First-principles data

- Mo5 cluster on a (101)-oriented α-cristobalite SiO2 substrate with NH2 at an areal density of 4.9 nm⁻², not reacted with the substrate: r²SCAN+rVV10 (remark: this method missed its lab check; may include a change of the surface itself; rests on an intact structure that is metastable against reacting with the surface; the surface is metastable, as it has a lower form) energy of the heaped or upright form less the flat-lying form -1.75 eV
- Ru cluster with 5 atoms on a free-standing MoS2 single layer containing V_S at one in 16 top S sites, not reacted with the substrate: rev-vdW-DF2 (remark: the same calculation in r2SCAN+rVV10 missed its lab check) energy of the heaped or upright form less the flat-lying form -1.68 eV
- zinc cluster containing 6 atoms, supported on tungsten(110), not reacted with the substrate: r²SCAN+rVV10 (remark: this method missed its lab check; a larger cell may hold a lower, longer shape) energy of the heaped or upright form less the flat-lying form 1.20 eV
- cluster of 3 Sn atoms on the clean Ti termination of TiN(111), not reacted with the substrate: PBEsol (remark: the same calculation in r2SCAN+rVV10 missed its lab check; a much lower form may have been missed; the program warned about an electronic state; the slab's magnetism may be an artefact) energy of the heaped or upright form less the flat-lying form 5.52 eV
- Ru_6 cluster on the clean m-HfO2(-111) surface, not reacted with the substrate: r²SCAN+rVV10 (remark: this method missed its lab check; the program warned about an electronic state) energy of the heaped or upright form less the flat-lying form -1.67 eV
- a 5-atom Sn cluster on hydroxylated α-Al2O3(0001), with 15.3 bridging OH per nm², unreacted with the surface: r²SCAN+rVV10 (remark: this method missed its lab check; may include a change of the surface itself; the flat form isn't level) energy of the heaped or upright form less the flat-lying form -0.52 eV
- a 6-atom Ir cluster on bare rutile TiO2(110), unreacted with the surface: HSE06+D3(BJ)//r²SCAN+rVV10 (remark: the same calculation in r2SCAN+rVV10 missed its lab check; the program warned about an electronic state; depends on the slab's thickness) energy of the heaped or upright form less the flat-lying form -0.64 eV
- 3-atom Ru cluster on the bare AlN(10-10) surface, not reacted with the substrate: rev-vdW-DF2 (remark: the same calculation in r2SCAN+rVV10 missed its lab check; the flat form isn't level) energy of the heaped or upright form less the flat-lying form 0.61 eV
- supported cluster of 5 aluminum atoms on bare β-Si3N4(0001), not reacted with the substrate: r²SCAN+rVV10 (remark: this method missed its lab check; the surface is metastable, as it has a lower form) energy of the heaped or upright form less the flat-lying form 0.68 eV
- a 5-atom Rh cluster on Ta(110), unreacted with the surface: RPBE (remark: the same calculation in r2SCAN+rVV10 missed its lab check) energy of the heaped or upright form less the flat-lying form 3.37 eV
- Co_6 on ML 1T-HfS2, not reacted with the substrate: r²SCAN+rVV10 (remark: this method missed its lab check; a larger cell may hold a lower, longer shape; rests on an intact structure that is metastable against reacting with the surface; the flat form isn't level) energy of the heaped or upright form less the flat-lying form -0.18 eV
- 3-atom Ru cluster on single-layer hexagonal BN, not reacted with the substrate: rev-vdW-DF2 (remark: the same calculation in r2SCAN+rVV10 missed its lab check) energy of the heaped or upright form less the flat-lying form -0.83 eV
- a 5-atom Bi cluster on bare cubic TaN(100), distorted, unreacted with the surface: PBEsol (remark: the same calculation in r2SCAN+rVV10 missed its lab check; a larger cell may hold a lower, longer shape; a soft, vacancy-free slab, unlike the real crystal) energy of the heaped or upright form less the flat-lying form 0.63 eV
- Mo_4 supported on the 0.25 ML (2×2) phase of hcp-bound O on Ru(0001), not reacted with the substrate: PBEsol (remark: the same calculation in r2SCAN+rVV10 missed its lab check; a larger cell may hold a lower, longer shape; rests on an intact structure that is metastable against reacting with the surface) energy of the heaped or upright form less the flat-lying form 0.66 eV
- 5-atom Pd cluster on the bare GaN(10-10) surface, not reacted with the substrate: PBEsol (remark: the same calculation in r2SCAN+rVV10 missed its lab check) energy of the heaped or upright form less the flat-lying form -0.17 eV
- 2-atom iridium cluster supported on the bare (10-10) surface of wurtzite ZnO, not reacted with the substrate: HSE06+D3(BJ)//r²SCAN+rVV10 (remark: the same calculation in r2SCAN+rVV10 missed its lab check; rests on an intact structure that is metastable against reacting with the surface) energy of the heaped or upright form less the flat-lying form 1.14 eV
- a 5-atom Au cluster on Cu(100), unreacted with the surface: r²SCAN+rVV10 (remark: this method missed its lab check; a larger cell may hold a lower, longer shape) energy of the heaped or upright form less the flat-lying form 1.04 eV
- 6-atom Al cluster on clean W2N(001) in the tetragonal β-Mo2N structure type, not reacted with the substrate: RPBE (remark: the same calculation in r2SCAN+rVV10 missed its lab check; the surface is metastable, as it has a lower form) energy of the heaped or upright form less the flat-lying form 0.35 eV
- supported W_5 cluster on a single layer of MoSe2, not reacted with the substrate: rev-vdW-DF2 (remark: the same calculation in r2SCAN+rVV10 missed its lab check) energy of the heaped or upright form less the flat-lying form -2.36 eV
- 5-atom Pt nucleus on Pt(111) (homoepitaxy), not reacted with the substrate: PBEsol (remark: the same calculation in r2SCAN+rVV10 missed its lab check) energy of the heaped or upright form less the flat-lying form 0.64 eV
- palladium cluster containing 5 atoms, supported on cobalt(0001), not reacted with the substrate: r²SCAN+rVV10 (remark: this method missed its lab check; a larger cell may hold a lower, longer shape) energy of the heaped or upright form less the flat-lying form 1.23 eV
- silver cluster containing 5 atoms, supported on titanium(0001), not reacted with the substrate: RPBE (remark: the same calculation in r2SCAN+rVV10 missed its lab check; the slab's magnetism may be an artefact) energy of the heaped or upright form less the flat-lying form 0.96 eV